Calculated properties

We ran r²SCAN on Si substituting for Hf at the (101) twin boundary in monoclinic HfO2 (Hf site at 3.3 Å from the boundary plane, net charge 0, 1 solute/0.82 nm²) (remark: not checked against measurements; the solute relaxes over 1 Å off that site) and found that its solute segregation energy, referenced to a substitutional site in bulk HfO2 (negative values favour segregation) is -0.15 eV.